First-principles data

We ran r²SCAN+rVV10 on a 2-atom Ru cluster on fluorinated α-Al2O3(0001), with 15.3 bridging F per nm² (lowest heaped or upright form) and found that its shortest Ru-Ru bond length in the cluster is 2.10 angstrom, its nearest-neighbor distance to a surface F atom is 2.70 angstrom, its Q_Bader of the cluster is 0.06 e, its total Hirshfeld spin moment of the cluster is 4.0 μB and its cluster adhesion energy referenced to the unrelaxed gas-phase cluster in its supported shape (positive means bound) is 0.34 eV.